Simulation summary

Task: estimate the r2SCAN shifted to the HSE06 gap result for monoclinic Li₆Ho(BO₃)₃ (P2₁/c).
Answer: refractive index (589 nm, 24° from c) 1.59, refractive index nb at 589 nm 1.65 and principal refractive index at 589 nm (39° from a) 1.65

Q: What does r2SCAN+rVV10 shifted to the HSE06 gap give for C14H10F2N2O2 (P21/c)?
A: The refractive index (589 nm, 38° from c) is 1.64, the principal refractive index at 589 nm (41° from a) is 1.96 and the refractive index nb at 589 nm is 2.01.

Task: estimate the r2SCAN+U shifted to the HSE06 gap result for FeAlO3 (Pnma).
Answer: index of refraction along a at a wavelength of 589 nm 2.22, refractive index nb at 589 nm 2.14 and nc(589 nm) 2.24

Task: estimate the r2SCAN shifted to the HSE06 gap result for triclinic V₉Se₈ (P1).
Answer: refractive index at 589 nm in a direction 12° from the b axis 3.79, principal refractive index at 589 nm (24° from a) 3.77 and refractive index (589 nm, 45° from c) 4.03

Task: estimate the r2SCAN shifted to the HSE06 gap result for RaPu(PO4)2 (C2/c).
Answer: principal refractive index at 589 nm (axis close to the bc-plane normal) 1.83, refractive index nb at 589 nm 1.89 and refractive index (589 nm, 5° from c) 1.89

Task: estimate the r2SCAN+U shifted to the HSE06 gap result for triclinic ZnMnP₂O₇ (P-1).
Answer: RI at 589 nm (close to the ab-plane normal) 1.68, refractive index at 589 nm in a direction 26° from the b axis 1.70 and principal refractive index at 589 nm (16° from a) 1.71

Task: estimate the r2SCAN shifted to the HSE06 gap result for monoclinic CaGa₂S₄ (P2₁/c).
Answer: refractive index (589 nm, 53° from c) 2.29, refractive index nb at 589 nm 2.29 and principal refractive index at 589 nm (34° from a) 2.34

Task: estimate the r2SCAN+rVV10 shifted to the HSE06 gap result for monoclinic CsH₂Br₃ (C2/c).
Answer: RI at 589 nm (close to the ab-plane normal) 1.66, refractive index nb at 589 nm 1.84 and principal refractive index at 589 nm (6° from a) 1.90